Simulation summary

With rev-vdW-DF2, we obtain for a sheet of PtTeCl2 (P-1) (1 layer) an average electron effective mass of 0.84 m_0.
With PET-OMat-S (machine-learned potential), we obtain for SrRh₃Zn₂ (P6/mmm) a bulk elastic modulus of 112 GPa.
With HISS, we obtain for V(Sc)⁰ in ScNi₄Ga (Cmmm) (simulation box of 36 atoms) a density of electronic states g(E) within roughly 0.4 eV on either side of the Fermi level of 0.380 states/eV per atom.
With GGA-PBEsol, we obtain for YSiO (R-3m) a hole effective mass mh* harmonically averaged over directions of 0.714 m_0, a polycrystalline shear modulus in the Voigt-Reuss-Hill approximation of 69.20 GPa, a Young's modulus (Voigt–Reuss–Hill average) of 172.5 GPa, a C11 of 211.9 GPa and a C12 of 86.49 GPa.
With r2SCAN+rVV10, we obtain for a nanosheet of TiMn₂S₆ (C2/m) (2-layer slab) a total magnetic moment per atom of 0.7 μB per atom.
With GGA-PBEsol, we obtain for Tiᵢ⁰ in Mg₆TiO₈ (Fm-3m) (simulation box of 30 atoms) a theoretical largest eigenvalue gap in the neighborhood of the Fermi level of 3.296 eV and a theoretical E_LUMO − E_HOMO of 0.000 eV.
With r²SCAN, we obtain for the BaMg₂AgZn (100) surface (I4mm) (4.6 Å thick film) a theoretical bandgap of 0.0 eV.
Calculations on Cu₃IrIn₈ (Pm-3m) with r2SCAN+D3(BJ)-ATM+SOC yield an atomic volume of 21 Å³ per atom.